C3HClTe3 in P21/c (at 4 GPa) was studied in TASK, where its calculated bandgap energy equals 0.86 eV. Zr₂Ir₂Cu in C2/c, #15 was studied in r2SCAN meta-GGA, where its density of electronic states g(E) within roughly 0.2 eV on either side of the Fermi level equals 0.794 states/eV per atom. Within r²SCAN+D3(BJ), GeNH₆F in R3m, #160 (remark: doubtful) is found to have a direction-averaged hole mass mh (harmonic mean) of 2.150 m_e. Ba₄CuPdSi₆ in Fmm2, #42 was studied in HSE06 hybrid DFT, where its density of electronic states g(E) within roughly 0.4 eV on either side of the Fermi level equals 0.369 states/eV per atom. Pb3ZrTi2O9 in Pm was studied in r2SCAN meta-GGA, where its lattice parameter a equals 5.837 Å, its unit cell dimension b equals 3.981 Å, its c equals 8.983 Å, its mass density equals 7.843 g/cm^3, its average nearest-neighbor distance equals 2.026 Å and its β (conventional cell) equals 105.0 deg. Within PET-OMat-S (machine-learned potential), Cs2InCl5 in P4/mmm is found to have a softest optical mode frequency at q = 0 (negative if unstable) of 31.61 cm-1. Within HSE12, Cs2PoI6 in Fm-3m (+3% biaxial strain in the (110) plane) is found to have a calculated bandgap energy of 2.57 eV. MnP-type molybdenum monoarsenide (+1% biaxial strain in the (001) plane) was studied in r2SCAN meta-GGA, where its density of electronic states g(E) within roughly 0.2 eV on either side of the Fermi level equals 0.556 states/eV per atom, its energy relative to the unstrained structure equals 2.438 meV atom⁻¹ and its average in-plane stress (σxx + σyy)/2 (tensile > 0) equals 2.247 GPa. HfIrPd in Cmcm, #63 was studied in r²SCAN+rVV10, where its ΔHf equals -0.78 eV per atom. Ca₂Zn₄AlGa₃ in C222, #21 was studied in PET-OMat-S (machine-learned potential) (remark: without LO-TO splitting), where its highest Γ-point phonon frequency equals 250 cm-1. Within DFT (PBEsol), FeNiAs in P-62m, #189 (spins parallel) is found to have a calculated bandgap energy of 0.00 eV. Within HSE12s, HgZn₃S₂Se₂ in Pmm2, #25 is found to have a softest optical mode frequency at q = 0 (negative if unstable) of 33.53 cm-1.